Computed values

Al4ScLa in C2/m, neutral Sc_La, 36-atom cell, from the pure elements; PET-MAD-S 1.6 (machine-learned potential); ΔEf: 0.01 eV
Ba2AlTe4 in P21/m, neutral Ba vacancy (8-fold site), 28-atom cell, from the pure elements; AM05 (remark: doubtful: it includes the strain energy of another functional's geometry); ΔEf: 5.20 eV
Ti2Ca2BaH14 in I4/mmm, neutral v_H (2-fold site), 38-atom cell, from the pure elements; r²SCAN+rVV10; ΔEf: 0.73 eV
GaTlLi2Se4 in I-4, neutral v_Ga, 64-atom cell, from the pure elements; DFT (LDA) (remark: doubtful: it includes the strain energy of another functional's geometry); ΔEf: 4.13 eV
Zr5Hf2C3N4 in Cm, neutral v_Zr (site 3 of 5), 42-atom cell, from the pure elements; hybrid DFT (HSE06) (remark: doubtful: it includes the strain energy of another functional's geometry); ΔEf: 3.50 eV
AgPdS4 in P2/c, neutral S_Pd, 24-atom cell, from the pure elements; r²SCAN+SOC (remark: doubtful: it includes the strain energy of another functional's geometry); ΔEf: 1.83 eV
AlGa6InN8 in F-43m, neutral N_i, 32-atom cell, from the pure elements; DFT (r2SCAN); ΔEf: 4.11 eV
TaPd6Te in P4/mmm, neutral Pd vacancy (next to 8 Pd, 2 Ta and 2 Te), 32-atom cell, from the pure elements; SevenNet-l3i5 (machine-learned potential); ΔEf: 1.06 eV
Ga3Co2Mn in P4/mmm, neutral Co_Mn, 24-atom cell, from the pure elements; DFT (r2SCAN) (remark: doubtful); ΔEf: 0.32 eV
Y2Mg3 in P4/mmm, neutral v_Y (8-fold site), 40-atom cell, Y-rich; DFT (r2SCAN); ΔEf: 1.89 eV
Ga3P2As in C2/m, neutral v_Ga (next to 1 Ga and 3 P), 36-atom cell, from the pure elements; SevenNet-0 (machine-learned potential); ΔEf: 1.67 eV
Al3Ru4B2 in P4/mmm, neutral Al_B, 36-atom cell, from the pure elements; hybrid DFT (HSE06) (remark: doubtful: it includes the strain energy of another functional's geometry); ΔEf: 1.45 eV
Ca2BN in C2/m, neutral Ca interstitial, 24-atom cell, from the pure elements; PET-OMAD-S (machine-learned potential); ΔEf: 2.88 eV
AgYCa2Se4 in P2/m, neutral Ag_Ca (site 1 of 2), 32-atom cell, from the pure elements; DFT (r2SCAN); ΔEf: 4.94 eV
Ba3VO5 in I4/mcm, neutral Ba vacancy (10-fold site), 36-atom cell, from the pure elements; hybrid DFT (HSE06); ΔEf: 2.81 eV
MgCd3Zn2O6 in Cm, neutral H interstitial, 24-atom cell, from the pure elements; hybrid DFT (HSE06) (remark: doubtful: it includes the strain energy of another functional's geometry); ΔEf: 0.50 eV
Ti4Si3Ge in P2/m, neutral v_Ge, 32-atom cell, from the pure elements; r²SCAN+D3(BJ)-ATM; ΔEf: 2.11 eV
CuAgBaSb2 in P4/nmm, neutral v_Sb (5-fold site), 30-atom cell, from the pure elements; hybrid DFT (HSE06) (remark: doubtful: it includes the strain energy of another functional's geometry); ΔEf: 2.15 eV
Ni6Fe5Cr in C2/m, neutral Cr_Fe (next to 1 Cr, 3 Fe and 8 Ni), 24-atom cell, from the pure elements; DFT (PBEsol) (remark: doubtful); ΔEf: 0.37 eV
Ga3IrSc3 in C2/m, neutral v_Sc (9-fold site), 42-atom cell, from the pure elements; r²SCAN+D3(BJ)-ATM+SOC (remark: doubtful: it includes the strain energy of another functional's geometry); ΔEf: 3.57 eV
Pd4RhFe4 in I4/mmm, neutral v_Pd, 27-atom cell, from the pure elements; MACE-MPA-0 (machine-learned potential); ΔEf: 1.69 eV
Zn3Au4Sc in P4/mmm, neutral v_Zn (site 2 of 3), 32-atom cell, from the pure elements; DFT (r2SCAN); ΔEf: 0.84 eV
Sc6As2Te3Se in C2/m, neutral v_Sc (next to 2 As, 1 Se and 3 Te), 36-atom cell, from the pure elements; DFT (r2SCAN); ΔEf: 1.53 eV
Sr2CuZn2Sb3 in P63/mmc, neutral Zn-on-Cu antisite, 48-atom cell, from the pure elements; DFT (r2SCAN); ΔEf: 0.42 eV
rock-salt zirconium(III) nitride in Fm-3m, neutral v_Zr, 32-atom cell, N-rich; DFT (PBEsol) (remark: doubtful); ΔEf: -0.23 eV
Al4GaIn2P7 in Cm, neutral v_Al (site 4 of 4), 28-atom cell, from the pure elements; DFT (PBEsol); ΔEf: 4.86 eV
PtTi2Si2 in P4/mbm, neutral Ti_Pt, 30-atom cell, from the pure elements; DFT (PBEsol); ΔEf: 1.36 eV
CaPdCuGa in R3m, neutral Ca-on-Pd antisite, 32-atom cell, from the pure elements; DFT (r2SCAN); ΔEf: 1.53 eV
Hf3SSeTe4 in P3m1, neutral Te vacancy (site 3 of 4), 36-atom cell, from the pure elements; r²SCAN+rVV10; ΔEf: 3.53 eV
Al3In2P5 in I-4m2, neutral In_Al (site 2 of 2), 30-atom cell, from the pure elements; PET-MAD-S 1.6 (machine-learned potential); ΔEf: 0.73 eV
AgPd3Ca2As4 in P-4m2, neutral As_Ca, 40-atom cell, from the pure elements; r²SCAN+D3(BJ)-ATM+SOC (remark: doubtful: it includes the strain energy of another functional's geometry); ΔEf: 4.09 eV
Ti13Si3 in Pmm2, neutral v_Si (site 1 of 3), 32-atom cell, Si-rich; SOGGA (remark: doubtful: it includes the strain energy of another functional's geometry); ΔEf: 4.51 eV